Ag₂CuSnSe₄ (I4̄, No. 82) by optB88-vdW -> calculated Eg 0.00 eV
barium zincate (P3₁21, No. 152) by hybrid DFT (HSE06) -> calculated Eg 3.98 eV
Ba3ZnO4 (R-3c) by PBEsol+D3(BJ) -> calculated Eg 1.97 eV
Co2PtPd (P4/nmm) by PBEsol+SOC -> calculated Eg 0.00 eV
Cd₅Zn₂S₆Se (R3m, No. 160) by DFT (LDA) -> calculated Eg 1.22 eV
Sr₄In₂Ge₂BiAs (Pm, No. 6) by DFT (PBEsol) -> calculated Eg 0.00 eV
HfVMo₂N₄ (P3m1, No. 156), biaxial ε∥ = +0.5%, (0001) plane by PBEsol+DMFT -> calculated Eg 0.00 eV
niobium monosulfide (P6̄m2, No. 187), biaxial ε∥ = +0.75%, (0001) plane by hybrid DFT (HSE06) -> calculated Eg 0.00 eV
ordered Sn₀.₁₂₅Ge₀.₁₂₅Si₀.₇₅ (P1, No. 1) by hybrid DFT (HSE06) -> calculated Eg 1.05 eV
MgCdZn2O4 (I-4m2) by hybrid DFT (HSE06) -> calculated Eg 1.81 eV
rutile SnO2 (P42/mnm) by DFT (LDA) -> calculated Eg 0.91 eV [lab value: band gap 3.54 eV (rutile, 298 K, direct)]
CdZnGeSe₄ (I4̄, No. 82), biaxial ε∥ = -4.5%, (001) plane by DFT (PBEsol) -> calculated Eg 0.76 eV
Sr3CdO4 (Pm-3m) by DD-r2SCANH+SOC -> calculated Eg 2.76 eV
molybdenum trioxide (Cmcm, No. 63), (100) biaxial strain, ε∥ = +1.6%, ε⊥ = 0 by DFT (LDA) -> calculated Eg 0.00 eV [lab value: unstrained MoO3 (Pnma): band gap 2.9 eV]
Ga3Al3N4P2 (P3m1), -4.5% uniaxial strain along [11-20] by DFT (LDA) -> calculated Eg 0.00 eV
V₂Sn₃S₆Se₄ (P3m1, No. 156) by r2SCAN+rVV10 -> calculated Eg 0.00 eV
Ti₆SnBi₂ (P6̄2m, No. 189), same cell size and shape as Zr₆SnBi₂ by HISS -> calculated Eg 0.00 eV
Cu7Sn (Fm-3m) by DFT (r2SCAN) -> calculated Eg 0.00 eV
C4H3BrN2 (P21/c), at 1 GPa by HSE06+D3(BJ) -> calculated Eg 4.46 eV
C₁₃H₁₂N₂O₂ (P1̄, No. 2), pressure: 1 GPa by r2SCAN-L -> calculated Eg 2.21 eV
vanadium oxydifluoride (Imm2, No. 44), moments aligned in the same direction by B3LYP -> calculated Eg 3.63 eV
Co₃Ni (P6̄m2, No. 187), pressure: 8 GPa by mBEEF -> calculated Eg 0.00 eV
CoIn (Pm3̄m, No. 221) by hybrid DFT (HSE06) -> calculated Eg 0.00 eV
GaAlSe3 (Cmc21), +1.2% biaxial strain in the (010) plane by DFT (LDA) -> calculated Eg 1.43 eV